Calculated properties

Within DFT-r2SCAN, RhB (space group P63/mmc) (remark: not checked against measurements) is found to have a Rh-s fraction of the projected DOS at the Fermi energy of 1 %, a PDOS_Rh-p(E_F)/ΣPDOS(E_F) of 2 %, a Rh d contribution to the projected density of states at the Fermi level of 61 %, a B-s fraction of the projected DOS at the Fermi energy of 10 % and a PDOS_B-p(E_F)/ΣPDOS(E_F) of 26 %.
dissociative electron attachment to gas-phase CHFCl2 yielding H⁻ and CFCl2 was studied in PBE0-D3(BJ)//ωB97X-D3(BJ) (remark: not checked against measurements), where its 0 K thermochemical threshold energy equals 3.34 eV.
polar orthorhombic (Pca21) ZrO2 with Ce on 25% of the cation sites (stress-free, one quasi-random Zr24Ce8O64 cell, single domain, axis 1 the long one and 3 along the polarization as counted from fluorite) was studied in DFT-PBEsol (remark: not checked against measurements; the polar phase is strongly distorted), where its piezoelectric strain coefficient d31 equals 10.1 pm/V, its piezoelectric strain coefficient d32 equals -1.7 pm/V, its piezoelectric strain coefficient d15 equals 4.9 pm/V and its piezoelectric strain coefficient d24 equals 17.0 pm/V.
the gas-phase oxidative addition Ir(C2H4)Cp + HCl → IrH(C2H4)CpCl was studied in ωB97X-D3(BJ), where its Hirshfeld charge of Ir in the first reactant equals 0.16 e, its reacting Cl-H bond distance in reactant 2 equals 1.28 Å, its Cl–H Mayer bond order in the second reactant (reacting bond) equals 0.99 and its Hirshfeld charge of the chlorine atom in the second reactant equals -0.13 e.
wz-GaN:Li,P with 4.17% Li and 4.17% P as percentages of all cation sites (stress-free, one quasi-random Ga44Li2P2N48 cell, single domain) was studied in DFT-r2SCAN (remark: the same calculation in r2SCAN+rVV10 missed its lab check), where its piezoelectric strain coefficient d33 equals 2.5 pm/V, its piezoelectric strain coefficient d31 equals -1.3 pm/V, its piezoelectric strain coefficient d15 equals -2.8 pm/V and its d33,f piezo coefficient of a clamped thin film (c-axis direction) equals 1.85 pm/V.
Within CCSD(T)//ωB97X-D3(BJ), the gas-phase dissociative electron attachment e⁻ + RuCpMe → RuCp⁻ + CH3 (remark: not checked against measurements; some of this molecule's thresholds have a large triples correction; a ground state's spin is unsure) is found to have a 0 K thermochemical threshold energy of 2.52 eV.
Within transition-state theory on rev-vdW-DF2//r²SCAN+rVV10, the reaction N-H* + Ru(tmm)(CO)3 → N-Ru(CO)3(tmm·H)* (Ru(tmm)(CO)3 = tricarbonyl(trimethylenemethane)ruthenium) at a full inhibitor layer of hexafluoroacetylacetone (enol) (bound by Hhfac + NH2* → C5HO2F6* + NH3; 1.7 per nm²) on amorphous Si3N4 with 4.3 NH2 and 4.3 NH per nm² (1.16 nm² cell, gas at 10 Pa) (remark: not checked against measurements; from a constrained structure, not a true saddle; its edge-sharing tetrahedra may be unusually reactive; one patch of a glass that a learned potential made; the slab has a lower form; with estimated vibrations) is found to have a log10 k_fwd (k_fwd in s⁻¹, adsorbed reactant) at 250 °C of -14.2.
Within CCSD(T)//ωB97X-D3(BJ), the gas-phase dissociative ionization e⁻ + SiCl(NHMe) → Si(NHMe) + Cl⁺ + 2 e⁻ (remark: not checked against measurements) is found to have a 0 K thermochemical threshold energy of 17.38 eV.
Within scalar-relativistic r²SCAN, a single gas-phase pair of neutral Na and Co atoms (lowest electronic state found, classical scattering by the repulsive part of the potential, by centre-of-mass energy) (remark: not checked against measurements) is found to have a cross section for momentum transfer at an energy of 100 eV of 2.68 Å², a cross section for momentum transfer at an energy of 300 eV of 1.52 Å², a cross section for momentum transfer at an energy of 1000 eV of 0.714 Å² and a cross section for momentum transfer at an energy of 3000 eV of 0.331 Å².
CH3CH2CH2CH_ads → CH3CH2CH2C_ads + H_ads on aluminum-terminated Al3Ti(110) was studied in optB88-vdW//rev-vdW-DF2 (remark: the same calculation in rev-vdW-DF2 missed its lab check), where its activation energy (E_a) relative to the adsorbed reactant state equals 0.55 eV.
Within r²SCAN-D4//ωB97X-D3(BJ), the gas-phase dissociative electron attachment e⁻ + GeMe2(NH2) → GeMe(NH2) + CH3⁻ (remark: not checked against measurements) is found to have a 0 K thermochemical threshold energy of 1.59 eV.
Within DFT-HSE06, a nitrogen interstitial defect in m-hafnium oxide (charge 0, spin 1/2, about C1 symmetry, nucleus: Hf with 7 O at 2.07 to 2.30 Å and 1 N at 2.21 Å, 2.21 Å from the atom with the most spin) (remark: the isotropic part lacks core polarization) is found to have a ¹⁷⁷Hf Fermi contact hyperfine interaction of -12.0 MHz and a ¹⁷⁷Hf anisotropic hyperfine parameter b (A∥ = a + 2b) of 0.25 MHz.
gaseous Ru(Me-amd)(CO)2 (name: dicarbonyl(N,N'-dimethylacetamidinato)ruthenium) was studied in ωB97M-V//ωB97X-D3(BJ) (remark: not checked against measurements; a ground state's spin is unsure), where its IE_ad equals 7.03 eV.
Within DFT-r2SCAN, interstitial H near the interface of amorphous SiO2 on amorphous InGaZnO4 (0.9 Å into the amorphous InGaZnO4 from interface 1, bonded to 1 O at charge +1, bonded to 2 Ga at charge -1) (remark: one site in one model; the same calculation in HSE06 missed its lab check) is found to have an effective electron correlation energy, U_eff, of the defect in charge state 0 of -3.80 eV.
Within CCSD(T)//ωB97X-D3(BJ), the gas-phase dissociative ionization e⁻ + CCl3O → CCl3 + O⁺ + 2 e⁻ (parent molecule: trichloromethoxy radical) (remark: not checked against measurements) is found to have a 0 K thermochemical threshold energy of 17.08 eV.
Within r²SCAN on r²SCAN+rVV10 geometries, a surface Rh atom (bonded to 9 Rh, and to Mo of the adsorbate; 0.1 Å above the adsorbate-free surface's top heavy atom) beside the adsorbed product of the step MoF6 → MoF5* + F* on clean Rh(111) (coverage 1.01 per nm²) (remark: the product may have lower forms) is found to have a net Bader charge of the rhodium atom in the ground state of -0.16 e and a final-state Bader charge of Rh, including the core-hole charge of -0.27 e.
Within PBEsol ΔSCF on r²SCAN+rVV10 geometries, a C atom (in C4H10AlO; bonded to 3 H and C; one of 2 alike) of reacted AlMe2(OiPr) (split into C4H10AlO (on Co and Si) and CH3 (on Si)) on bare CoSi2(111), ending in a Si-Co-Si trilayer (coverage 0.91 per nm²) (remark: not checked against measurements; other products may be lower; the hole is probably overscreened in this small cell) is found to have a core-level C 1s binding-energy shift (relative to C bonded to 3 H and C in gaseous AlMe2(OiPr), after adding the adsorbate-free surface's work function) of 0.08 eV.
Within r²SCAN+rVV10, Ru(0001) with O preadsorbed in 25% of the hcp hollows (2×2) after an uptake of 11.9 × 10¹⁴ Cl atoms/cm² (1.01 nm² cell) (remark: a rebuilt layer, which a real surface needn't reach; from a provisional projection) is found to have an arithmetic mean of the Cl-Ru ICOHP over added Cl atoms bonded to 1 Ru of -3.66 eV and a mean chlorine–ruthenium bond order (ICOBI) for added chlorine bound to 1 Ru of 0.64.
Within DFT-HSE06, a silicon dopant on a hafnium site in HZO (space group Pc) (polar orthorhombic phase, Hf and Zr in alternate (001) planes, charge -1, spin 1/2, about C1 symmetry, nucleus: Zr with 7 O at 2.09 to 2.29 Å, 3.34 Å from the atom with the most spin) (remark: the isotropic part lacks core polarization) is found to have an axial hyperfine parameter b of ⁹¹Zr (defined by A∥ = a + 2b) of -0.74 MHz.
Within unimolecular rate theory on PBE0-D3(BJ), gaseous CH3CH2CH2CH2CH3 (10 Pa in 100 Pa of N2) (remark: the same calculation in ωB97M-V missed its lab check on main-group rates; faster routes may be missing) is found to have a log10 of the upper-bound overall first-order rate of one-step unimolecular decomposition in s⁻¹ at 100 °C of -28.5, a log10 of the upper-bound overall first-order rate of one-step unimolecular decomposition in s⁻¹ at 200 °C of -18.0, a log10 of the upper-bound overall first-order rate of one-step unimolecular decomposition in s⁻¹ at 300 °C of -11.2, a log10 of the upper-bound overall first-order rate of one-step unimolecular decomposition in s⁻¹ at 400 °C of -6.4 and a temperature at which the maximum estimate of the total one-step unimolecular dissociation rate reaches 0.01 s⁻¹ of 530 °C.
An isolated 1.12 nm thick (10-10) slab of palladium silicide (space group P-62m) (14 atomic layers, both faces Pd-terminated and cut 0.34 Å above the next Si layer, 300 K, current along [0001]) was studied in PBEsol on rescaled r²SCAN geometries (remark: not checked against measurements), where its conductance per unit width in the ballistic limit equals 5.02 G₀/nm, its ballistic conductance normalised to cross-sectional area equals 0.349 ×10¹⁵ S/m², its specific ballistic conductance (G/A) divided by its bulk value equals 0.730 and its conductivity relative to bulk at the same constant relaxation time equals 0.530.
Within CCSD(T)//PBE0-D3(BJ), the gas-phase reaction BiH2Br → BiH2 + Br (remark: not checked against measurements) is found to have a bond dissociation enthalpy, ΔH_298 of 244.6 kJ mol⁻¹.
gaseous RhS (name: rhodium monosulfide) was studied in B2GP-PLYP-D3(BJ)//ωB97X-D3(BJ) (remark: the doublet is spin-contaminated, so the true gap may differ much), where its electronic energy difference E(doublet) − E(quartet) equals 0.27 eV.
dissociative electron attachment to gas-phase SiCl2(NH2)2 yielding Cl⁻ and SiCl(NH2)2 was studied in B2GP-PLYP-D3(BJ)//ωB97X-D3(BJ) (remark: not checked against measurements), where its 0 K thermochemical threshold energy equals 1.37 eV.